{"formula": "Ga2Se2S", "sg": "R3m, no. 160", "case": "(11-26) face", "xc": "r²SCAN+rVV10", "surface energy γ [J/m²]": 0.4}
{"formula": "Be2GeSiP4", "sg": "I-42m, no. 121", "case": "(213) face", "xc": "r²SCAN+rVV10", "remark": "may be polar", "surface energy γ [J/m²]": 1.6}
{"formula": "Ni2Pd2Pt5", "sg": "I4/mmm", "case": "(105) surface", "xc": "DFT (r2SCAN)", "surface energy γ [J/m²]": 1.9}
{"formula": "Li6Cu4MgZn4Si5S20", "sg": "I-4, no. 82", "case": "(100) face", "xc": "DFT (r2SCAN)", "surface energy γ [J/m²]": 0.6}
{"formula": "ScTi2Ru4Bi", "sg": "I4/mmm, no. 139", "case": "(310) face", "xc": "DFT-PBEsol", "surface energy γ [J/m²]": 2.1}
{"formula": "TlCuZn12S14", "sg": "P1", "case": "(11-1) surface", "xc": "DFT (r2SCAN)", "remark": "may be polar", "surface energy γ [J/m²]": 0.6}
{"formula": "Sc2B3C", "sg": "P6/mmm, no. 191", "case": "(0001) face", "xc": "DFT-PBEsol", "surface energy γ [J/m²]": 3.2}
{"formula": "HfGe8Si3Se24", "sg": "P1, no. 1", "case": "(11-1) face", "xc": "r²SCAN+rVV10", "remark": "may be polar", "surface energy γ [J/m²]": 0.6}
{"formula": "HgVO3", "sg": "P-1", "case": "(011) surface", "xc": "r²SCAN+rVV10", "surface energy γ [J/m²]": 0.4}
{"formula": "SrCaNi", "sg": "Cmcm", "case": "(010) surface, no spin", "xc": "r²SCAN+rVV10", "surface energy γ [J/m²]": 0.5}
{"formula": "LiBaCuSiTe4", "sg": "I-4, no. 82", "case": "(001) face", "xc": "DFT (r2SCAN)", "surface energy γ [J/m²]": 0.3}
{"formula": "alpha′-P4Se3", "case": "(201) face", "xc": "r²SCAN+rVV10", "surface energy γ [J/m²]": 0.2}
{"formula": "InHf2SbS6", "sg": "P-31m, no. 162", "case": "(0001) face", "xc": "DFT (r2SCAN)", "remark": "may be polar", "surface energy γ [J/m²]": 0.2}
{"formula": "Rb2HgCd2Te4", "sg": "I222", "case": "(011) surface", "xc": "r²SCAN+rVV10", "surface energy γ [J/m²]": 0.3}
{"formula": "K2ScSbSe4", "sg": "R-3m", "case": "(01-18) surface", "xc": "r²SCAN+rVV10", "surface energy γ [J/m²]": 0.4}
{"formula": "Sc6UN8", "sg": "Fm-3m, no. 225", "case": "(211) face", "xc": "DFT (r2SCAN)", "surface energy γ [J/m²]": 1.9}
{"formula": "TiTaCN", "sg": "P63mc", "case": "(10-11) surface", "xc": "DFT (r2SCAN)", "surface energy γ [J/m²]": 2.5}
{"formula": "KBa3ZnTa3N8", "sg": "P21/c, no. 14", "case": "(001) face", "xc": "DFT (r2SCAN)", "remark": "perhaps lowered by a distortion", "surface energy γ [J/m²]": 1.1}
{"formula": "Mn2FeAl4Si2", "sg": "I4/mmm, no. 139", "case": "(001) face, NSP calculation", "xc": "DFT (r2SCAN)", "remark": "may be polar", "surface energy γ [J/m²]": 1.7}
{"formula": "ZnIn2SnN4", "sg": "I-42m, no. 121", "case": "(112) face", "xc": "r²SCAN+rVV10", "surface energy γ [J/m²]": 1.6}
{"formula": "RaNbO3", "sg": "P63/mmc", "case": "(11-20) surface", "xc": "r²SCAN+rVV10", "surface energy γ [J/m²]": 1.3}
{"formula": "Hf3Ti3C2N3", "sg": "Cm, no. 8", "case": "(10-1) face", "xc": "DFT (r2SCAN)", "surface energy γ [J/m²]": 1.8}
{"formula": "VW4Ge2Si", "sg": "I4/mcm, no. 140", "case": "(110) face", "xc": "DFT (r2SCAN)", "surface energy γ [J/m²]": 2.1}
{"formula": "pyrite-type SiN2", "case": "(100) face", "xc": "DFT (r2SCAN)", "surface energy γ [J/m²]": 2.5}
{"formula": "B-Nb2O5", "sg": "C2/c", "case": "(100) surface", "xc": "r²SCAN+rVV10", "surface energy γ [J/m²]": 1.2}
{"formula": "ThGeSe3", "sg": "P21/m, no. 11", "case": "(10-3) face", "xc": "r²SCAN+D4", "surface energy γ [J/m²]": 0.2}
{"formula": "Y7Ga16Pb", "sg": "P6/mmm, no. 191", "case": "(11-22) face", "xc": "DFT (r2SCAN)", "surface energy γ [J/m²]": 1.1}
{"formula": "eta-TiNi3", "sg": "P63/mmc, no. 194", "case": "(20-21) face, NSP calculation", "xc": "r²SCAN+rVV10", "surface energy γ [J/m²]": 3.0}
{"formula": "La3Cu4Sn4", "sg": "Immm, no. 71", "case": "(011) face", "xc": "DFT (r2SCAN)", "surface energy γ [J/m²]": 0.9}
{"formula": "Sc2ZrTaReOs3", "sg": "Pmm2, no. 25", "case": "(111) face", "xc": "DFT (r2SCAN)", "surface energy γ [J/m²]": 2.8}
{"formula": "Zr3N2Cl2", "sg": "P63/mmc, no. 194", "case": "(0001) face", "xc": "DFT (r2SCAN)", "surface energy γ [J/m²]": 0.0}
{"formula": "ScVRu2", "sg": "P4/mmm, no. 123", "case": "(110) face", "xc": "DFT (r2SCAN)", "surface energy γ [J/m²]": 2.4}